Simulation summary

1. PtNi₃Ge₂ (P3m1): optPBE-vdW (remark: doubtful: it includes the strain energy of another functional's geometry) E_f -0.21 eV atom⁻¹